Calculated properties

[evGW0@r²SCAN] C14H8Se2 (space group P21/c), on the lattice of C14H8S2: calculated Eg = 4.11 eV
[AM05] Al5 Co1 Ni1 Ru3 (space group P4mm): calculated Eg = 0.00 eV
[DFT-HSE06] Ga1 N5 Sc2 Y2 (space group R-3m): calculated Eg = 1.29 eV
[DFT-r2SCAN] ZrMoCN (space group R3m), at 3 GPa: calculated Eg = 0.00 eV